Calculated properties

BaSr2F6 in I4/mmm, vacancy on the fluorine sublattice, Wyckoff 4d, x = 0, y = 0.5, z = 0.25 by DD-RSH-CAM (remark: further charges may be stable) → transition level above valence band (+1/0) 10.01 eV, transition level below conduction band (+1/0) 2.48 eV, transition level above valence band (0/-1) 11.36 eV, transition level below conduction band (0/-1) 1.12 eV
delta-GeS2 (110), top layer a half layer of S, then GeS by r²SCAN+rVV10 → surface energy 0.67 J/m²
ErMoO4Cl in C2/m, magnesium replacing erbium by r²SCAN with HSE06 band edges → emission width at 300 K (electron capture at charge 0) 0.67 eV
Cu2ZnSiTeS3 (110) in Cm, top layer a half layer of Zn, then Te and, on the other side, top layer a half layer of Zn, then S by r2SCAN meta-GGA → mean surface energy 0.44 J/m², mean tensile surface stress averaged over directions 0.5 N/m
CoNi7Si8 (010) in P-1, top layer Ni, then Si, Si, Ni, Ni, Si and Ni by r2SCAN meta-GGA → work function 4.69 eV
Er2Rh3Si (01-12) in R-3m, top layer Er, then 2 Rh by r2SCAN meta-GGA → work function 3.30 eV
hauerite (MnS2) in Pa-3, neutral Mn vacancy, Mn-rich by r2SCAN meta-GGA → formation energy 2.55 eV
AlN0.967Sb0.033 in P63mc, random alloy by HSE06 hybrid DFT → calculated band gap 3.51 eV
LaBiO4 in C2/c, neutral vacancy on the bismuth sublattice, bismuth-rich environment by r2SCAN meta-GGA → formation energy 6.04 eV
C, Ag migration by the interstitial mechanism, diamond-cubic, charge 0, unpaired electrons: 3 by RPA+ on HSE06's orbitals (remark: If the spin changes on the way, to 1 unpaired electrons, the barrier in r2SCAN could be as low as 4.51 eV; If the spin changes on the way, to 1 unpaired electrons, the barrier in HSE06 could be as low as 4.36 eV; The program warned of lost_moment) → migration barrier (in all three dimensions) 5.88 eV
Sc2PdAg in P4/mmm, (100) surface, ending in half a plane of Sc over PdAg by r2SCAN meta-GGA → tensile surface stress averaged over directions 0.6 N/m
barytocalcite BaCa(CO3)2, fluorine replacing oxygen, 2e site at (0.64, 0.25, 0.51), most favorable growth conditions for the defect by r²SCAN with HSE06 band edges (remark: further charges may be stable) → formation energy with Fermi level in mid gap 2.44 eV
Ca3Zr2O7 (311) in Cmcm, top layer a half layer of O, then 2 Ca, a half layer of O and O, from the bulk band edges by r2SCAN meta-GGA → electron affinity 1.55 eV
LaAuO in P4/nmm, vacancy on the oxygen sublattice, defect formation energy minimized over growth conditions by r²SCAN with HSE06 band edges (remark: The perfect crystal gains by a distortion that a defect or a carrier set off in another calculation, so it is probably unstable at 0 K, and these numbers are for the undistorted form; Its formation energy is below zero at every Fermi level, so either the crystal takes up this defect in bulk, or a competing phase that would limit it isn't listed) → formation energy with Fermi level at valence band top (charge +2) -0.85 eV, formation energy with Fermi level at valence band top (charge +1) -0.51 eV, formation energy with Fermi level at valence band top (charge 0) -0.14 eV
LiSbF6 (0001) in R-3, top layer a half layer of Li, then 3 F by r2SCAN meta-GGA → outer atoms move out from slab middle (Li) -0.71 Å
Cu2CdGeSe2S2 in Fmm2, nitrogen replacing sulfur, defect formation energy minimized over growth conditions by r²SCAN with HSE06 band edges → formation energy with Fermi level in mid gap 2.62 eV
DyNiSb2 (001) in P4/nmm, top layer Dy, then Sb by r2SCAN meta-GGA → work function 2.80 eV
SrNi2P4 in Fddd, (001) surface, ending in half a plane of Sr over 2 P by r2SCAN meta-GGA → surface energy 0.83 J/m²
baddeleyite-type HfO2, barium replacing hafnium next to nitrogen replacing oxygen by r2SCAN meta-GGA → transition level above valence band (+2/-1) 1.19 eV, transition level above valence band (-1/-3) 2.35 eV
Ir3Se8 (10-11) in R-3, top layer a half layer of Se, then 2 Se and 2 Ir by r2SCAN meta-GGA → work function 5.20 eV
CrF5 (110) in Pbcm, top layer F, then 2 F by r²SCAN+U+rVV10 → moment within spheres of topmost atoms (Cr) 0.83 μB
CrVSe4 in P2/m by r²SCAN+rVV10 → layer spacing in the crystal 6.34 Å, shortest contact between layers 3.78 Å
K2AgAs3Se6 in P2_1/c, vacancy on the arsenic sublattice, 4e Wyckoff site, (x, y, z) = (0.39, 0.17, 0.51) by r²SCAN+rVV10 with HSE06 band edges (remark: further charges may be stable) → transition level above valence band (+1/-1) 0.81 eV, transition level below conduction band (+1/-1) 1.32 eV, transition level above valence band (-1/-3) 1.38 eV, transition level below conduction band (-1/-3) 0.76 eV
Ca2ScSbO6 (10-1) in P2_1/c, top layer O, then O and O by r2SCAN meta-GGA → filled surface states above valence top 0.48 eV, empty surface states below conduction bottom 1.08 eV, tensile surface stress averaged over directions 2.2 N/m
β-CrPO4, neutral vacancy on the phosphorus sublattice, phosphorus-rich environment by r²SCAN+U → formation energy 11.00 eV
Ruddlesden-Popper Ca4Ti3O10, neutral vacancy on the calcium sublattice, Ca-rich growth conditions, 8c site at fractional coordinates (0.01, 0.54, 0.79) by r2SCAN meta-GGA → unrelaxed formation energy 10.49 eV
gamma-Y2Si2O7 in P2_1/c, self-trapped hole (STH) by r2SCAN meta-GGA → trapping energy 0.80 eV, level above valence band 2.15 eV, distortion energy 1.35 eV, hopping barrier 0.39 eV
GaAl2N3 in Cm, Mg on Ga's site, site 2a at 0.33 0 0.66 by r²SCAN with HSE06 band edges (remark: further charges may be stable) → transition level above valence band (0/-1) 0.94 eV, transition level below conduction band (0/-1) 3.74 eV
chalcopyrite CuInS2 (101) in I-42d, top layer Cu, then S, from the bulk band edges by HSE06 hybrid DFT → ionization energy 5.88 eV; vs experiment: CuInS2 (I-42d): ionisation energy = 5.05 eV
Ni3Sn4 in C2/m, isolated Al solute atom by r2SCAN meta-GGA (remark: it replaces Sn) → heat of solution at saturation 0.67 eV, change of volume -6.1 Å³ per solute atom
Mg4TeSe3 in R3m, nitrogen replacing tellurium by r²SCAN+rVV10 with HSE06 band edges (remark: further charges may be stable) → zero phonon line (electron capture at charge 0) 2.06 eV
InGaN2 (110) in I-42d, top layer N, then InGa, from the bulk band edges by r2SCAN meta-GGA → electron affinity 4.85 eV